HSE06 predicts that the P$_\text{N}$–v$_\text{Ga}$ center in wurtzite GaN in P6$_3$mc, #186 (spin state with total moment 1 μB for defect charge -2 and 0 μB for defect charge -3) (remark: the same atoms are lower as another defect; such energies were too low in their lab check) has a vertical photoionisation energy for electron release from charge state -3 of 0.81 eV and a vertical emission energy for radiative hole capture at charge state -3 of 2.40 eV.

rev-vdW-DF2 predicts that CH$_3$C(C)CH$_3$ adsorbed on the Al/Ru termination of RuAl(110) has an adsorbate net charge from Bader charge analysis of -0.65 e, a ΔΦ upon adsorption (1 adsorbate per 1.01 nm²) of -0.49 eV and a highest harmonic vibrational frequency of the adsorbate of 2997 cm⁻¹.

r2SCAN gives Ga on As's site near the interface of pseudomorphic Al0.25Ga0.75As on GaAs(001) (0.9 Å into the GaAs from interface 1, at a site bonded to 4 Ga) (remark: one site in one model; not converged with the cell's size; the same calculation in HSE06 missed its lab check) an effective correlation energy U_eff at charge state 0 of 0.32 eV and an effective correlation energy U_eff at charge state -1 of 0.37 eV.

r²SCAN on HSE06 geometries gives the C$_\text{Si}$–O$_\text{C}$ center in 3C-SiC (3C polytype, charge +1, spin 1/2, about C3v symmetry, nucleus: C with 3 C at 1.56 Å, part of the defect and with the most spin) (remark: in a test radical the isotropic part was over 25% off the all-electron value) a ¹³C isotropic hyperfine parameter a$_{iso}$ of 120 MHz and a dipolar ¹³C hyperfine coupling constant T (A∥ = a$_{iso}$ + 2T) of 48.0 MHz.

r2SCAN predicts that the recoil ejection of O from the surface of initially bare Cu(111), then modified (added O: 9.1 per nm²) (kick along the outward normal to the O atom, which has 4 O-Cu bonds to the surface and lies 1.45 Å below the highest atom, 0.66 nm² cell at 0 K) (remark: this method missed its lab check on differences between elements' cohesive energies) has a ΔE for removal of neutral O to infinity (all atoms frozen) of 5.97 eV.

HSE06-D3(BJ)//r²SCAN+rVV10 predicts that the reaction Cr(CH3)* + F* + Al(CH3)3(g) → Cr(CH3)2* + AlF(CH3)2(g) at a top Cr atom (originally bonded to 5 F) on fivefold-coordinated site on CrF$_3$(01-12) (surface unit cell of 1.27 nm²) (remark: not checked against measurements; a state may be metastable) has a ligand-uptake reaction energy of 1.07 eV.

r2SCAN predicts that Se on Ge's site at the perfect screw dislocation in Ge in Fd-3m (Burgers vector 1/2⟨110⟩, line along ⟨110⟩, core structure: glide set, reconstructed with a double period, one defect per 16.1 Å of line) (remark: this method missed its lab check in Si; the clean core has a lower form, which was corrected for; the clean dislocation would itself be charged) has an E$_{bind}$ to the dislocation, positive when bound, E$_F$ at 48% of E$_g$ from the valence band maximum, q$_{core}$ = 0 and q$_{bulk}$ = +1 of 1.32 eV.

optB88-vdW//rev-vdW-DF2 gives the reaction SiHCl3* → SiHCl2* + Cl* on Si-terminated IrSi(011) (axes b < a < c) precovered with 2.5 CH2CHCH2 per nm² (1.57 nm² surface supercell) (remark: not checked against measurements) a surface reaction energy ΔE, each adsorbate in its own cell of -0.99 eV.

HSE06 at r²SCAN's lattice gives F on O's site next to interstitial H in MgO in Fm-3m (charge 0, C3v symmetry, local vibrational mode: the 2nd highest of 2) a wave number within the harmonic approximation of 1361 cm⁻¹.

r2SCAN predicts that Ru replacing Ti at the I$_2$ fault, (0001) plane, in hexagonal Ti in P6$_3$/mmc, #194 has a d$_{NN}$(Ru), site closest to fault plane of 2.586 angstrom, a shortest interatomic distance to Ru at a site far from the fault of 2.529 angstrom and a ΔV$_{rel}$ at a site remote from the fault plane of -4.5 Å³.

r²SCAN on r²SCAN+rVV10 geometries gives HfS2 (P-3m1) with Cl on 5.56% of the S sites (1.7×10²¹ cm⁻³) (bulk layered crystal, periodic array of neutral dopants, at the undoped r2SCAN+rVV10 lattice, no spin-orbit coupling) (remark: not checked against measurements) a Fermi-surface band velocity as a fraction of the undoped band's, corrected for folding by the dopant superlattice of 0.93, an unfolded spectral weight at the Fermi wave vector k$_F$ of 96 %, a Cl contribution to the band at the Fermi level of 0.8 % and a fraction of the band on the replaced host atom prior to doping, at the Fermi surface of 1.4 %.

optB88-vdW//rev-vdW-DF2 gives the reaction MoNBr* + H* → MoN* + HBr* on Mo/N-terminated β-Mo2N(001) (remark: this method puts whole depositions too far uphill) a surface reaction energy ΔE, each adsorbate in its own cell of 2.57 eV.

transition-state theory with Eckart tunneling on PBE0-D3(BJ)//ωB97X-D3(BJ) predicts that the gas-phase ligand exchange Ni(Me-amd)2 + AlH3 → NiH(Me-amd) + AlH2(Me-amd) (Me-amd: N,N'-dimethylacetamidinate) (remark: not checked against measurements; in ωB97M-V at 300 °C it's limited by collisions, so only an upper bound; needs a change of spin, so may be far slower; overstated, as the saddle lies below the reactants; the pair may be trapped as a complex) has a log10 k (k in cm³ molecule⁻¹ s⁻¹, 100 °C, triplet path, high-pressure limit) of -9.4, a log10 k (k in cm³ molecule⁻¹ s⁻¹, 200 °C, triplet path, high-pressure limit) of -9.3, a log10 k (k in cm³ molecule⁻¹ s⁻¹, 300 °C, triplet path, high-pressure limit) of -9.3 and a log10 k (k in cm³ molecule⁻¹ s⁻¹, 400 °C, triplet path, high-pressure limit) of -9.2.

r²SCAN+rVV10 predicts that a free-standing (111) film of 5 cation layers cut from rhombohedral (R3) HfO2 (indexed on a 5.1 × 5.1 × 5.1 Å cell, with 2 × (O replaced by 2 F) on each face per 44 Å² cell, faces named by its polarization as cut) (remark: not checked against measurements; the film left that phase as it relaxed, and what it became depends on the search) has an interlayer spacing between cation layers 1 and 2 (numbered from the positively polarized surface) of 3.126 angstrom, an interlayer spacing between cation layers 2 and 3 (numbered from the positively polarized surface) of 3.122 angstrom, an interlayer spacing between cation layers 3 and 4 (numbered from the positively polarized surface) of 3.123 angstrom and an interlayer spacing between cation layers 4 and 5 (numbered from the positively polarized surface) of 3.126 angstrom.

r²SCAN ΔSCF on r²SCAN+rVV10 geometries predicts that a surface In atom (bonded to 3 P, and to S of the adsorbate; 0.5 Å below the adsorbate-free surface's top heavy atom) beside intact adsorbed H2S on bare InP (110) substrate (θ = 0.68 nm⁻²) (remark: its lab check passed, but had no case like this) has an E$_B$(In 3d5/2) − E$_B$(substrate In 3d5/2) of 0.08 eV, an initial-state term of ΔE$_B$(In 3d5/2) relative to the substrate line of -0.11 eV and a final-state (screening) contribution to the In 3d5/2 binding energy shift from the substrate line of 0.19 eV.

r²SCAN+rVV10 gives cleavage on the (0001) plane of SnS2 in P-3m1 (1T polytype, cut between atomic planes 3.03 Å apart, with S outermost on both sides) a rigid decohesion energy at an opening of 0.15 Å of 0.005 J/m², a rigid decohesion energy at an opening of 0.3 Å of 0.017 J/m², a rigid decohesion energy at an opening of 0.45 Å of 0.033 J/m², a rigid decohesion energy at an opening of 0.6 Å of 0.051 J/m², a rigid decohesion energy at an opening of 0.74 Å of 0.069 J/m² and a rigid decohesion energy at an opening of 0.8 Å of 0.076 J/m².

r2SCAN predicts that a Zn atom (bonded to 3 O; 3.90 Å from the defect) at interstitial H (charge +1; as a hydroxyl; nearest metals Zn at 2.2 Å, Zn at 2.4 Å, Zn at 2.4 Å, Zn at 2.7 Å and In at 2.7 Å) in amorphous InZnO_x (In/Zn = 1/5) (remark: such values missed their lab check; a learned potential made the glass; includes a lasting rearrangement of the glass) has a ⁶⁷Zn NQCC (C_Q) of 51.6 MHz and an electric-field-gradient (EFG) asymmetry η of 0.03.

r²SCAN on HSE06 geometries predicts that the Au$_\text{Si}$–Bi$_\text{Si}$ center in diamond cubic Si in Fd-3m, #227 (charge -1, spin 1/2, about C1 symmetry, nucleus: Si with 4 Si at 2.36 to 2.37 Å, 3.81 Å from the atom with the most spin, mean of 2 alike) (remark: the isotropic part lacks core polarization) has an isotropic ²⁹Si hyperfine parameter A$_{iso}$ of -29.0 MHz and a b(²⁹Si) (A∥ = a + 2b) of -3.86 MHz.

LC-ωPBE-D3(BJ)/SMD//B3LYP-D4 gives Si–N bond cleavage in Si(CH$_3$)$_3$-NHSiH$_3$ (SiCN cluster model) by HF with HCl in aqueous solution (microsolvated by 3 additional H2O, c(preassociated etchant) = 1 mol/L, direct path without an adduct) (remark: this method missed its lab check) a Gibbs energy change ΔG for forming the prereaction complex from the separated reactants at 25 °C of -18.7 kJ mol⁻¹, a G$_{rel}$ of the TS (Si–F formation + Si–N scission + 2 H transfers, 25 °C, zero at isolated reactants) of 21.3 kJ mol⁻¹ and a product-complex free energy at 25 °C, referenced to the free reactants of -57.5 kJ mol⁻¹.

r²SCAN+rVV10 gives wurtzite ZnO with Y on 8.33% of the cation sites and compensating vacancies on 4.17% of the cation sites (stress-free, one quasi-random Zn42Y4O48 cell, lowest unconstrained path found for polarization reversal in 48 formula units) (remark: not checked against measurements) a ferroelectric switching barrier of 60.7 meV per formula unit.

optB88-vdW//rev-vdW-DF2 predicts that SiH3N(CH3)2 adsorbed on Si-terminated C54-TiSi2(111) precovered with 8.8 Si per nm² (1.36 nm² cell) (remark: the same calculation in rev-vdW-DF2 missed its lab check on clean surfaces; an adsorbed state may be short-lived; it binds differently on the clean surface) has an E$_{ads}$ − E$_{ads}$(clean surface), positive if weaker of 0.06 eV.

r2SCAN predicts that an O atom (bonded to 4 In; to 3 In without the defect; 3.92 Å from the defect) at an O vacancy holding one H (charge +1; as H on metal; the missing O was bonded to 3 In; nearest metals In at 2.1 Å, In at 2.2 Å, In at 2.9 Å, In at 3.7 Å and In at 3.7 Å) in amorphous InGaZnO_x (In/Ga/Zn molar ratio 4/1/1) (remark: such values missed their lab check; a learned potential made the glass) has a ¹⁷O quadrupolar coupling constant C_Q of -1.72 MHz and an electric-field-gradient (EFG) asymmetry η of 0.83.

DD-PBE0 on HSE06 geometries gives the Al$_\text{Zr}$–Ga$_\text{Zr}$ center in monoclinic ZrO$_2$ in P2$_1$/c, #14 (charge -1, spin 1/2, about C1 symmetry, nucleus: O with 1 Al at 1.95 Å and 2 Zr at 2.04 to 2.05 Å, 2.38 Å from the atom with the most spin) (remark: this charge is never the stable one) an isotropic hyperfine parameter a for ¹⁷O of -24.6 MHz, a ¹⁷O anisotropic HFCC A$_{aniso}$ (A∥ = A$_{iso}$ + 2A_aniso) of -19.7 MHz, a C$_Q$(¹⁷O) of -1.17 MHz and an atomic spin population (Voronoi partitioning) of 0.115 electrons.

RPBE//r²SCAN+rVV10 gives the etch step (*GeH)(*Si)2Si(OH) + HCl(g) → (*GeH)(*Si)2SiCl + H2O(g) (HCl replacing OH) on slab of Si$_{0.5}$Ge$_{0.5}$(100) with OH and H bonded to the Si and Ge atoms of each dimer, respectively, on alternating sides of the row (target Si bound before the step to O at 1.66 Å, Ge at 2.47 Å and two Si neighbours at 2.35 and 2.36 Å, 1.66 Å bond severed, in-plane cell area 1.22 nm²) (remark: not checked against measurements; one random arrangement of the alloy) an adsorption energy E$_{ads}$ before reaction (negative = exothermic) of -0.13 eV, a net energy change from isolated reactants to isolated products of -0.23 eV, a reaction energy ΔE$_r$ (free reactants to adsorbed products, desorption excluded) of -0.12 eV and a desorption energy E$_{des}$ of the volatile product of -0.10 eV.